IrSi in Pnma, I trapped at a vacancy of Si, I next to 6 Ir and 4 Si, including the vacancy's formation, I taken from I2 gas, removed Si referred to the pure element; RPBE on rescaled r2SCAN geometries (remark: not checked against measurements); solution energy (without zero-point energy) 4.24 eV; solution energy (with zero-point energy from r2SCAN) 4.27 eV
added In atom in a-LaAlO3, q = +3 e, Fermi level in mid-gap, arithmetic mean over the global-minimum sites of the cells; r2SCAN+rVV10 on r2SCAN geometries (remark: not checked against measurements; a learned potential made the glass); solution energy (against bulk In) 0.58 eV; solution energy (against a free In atom) -2.06 eV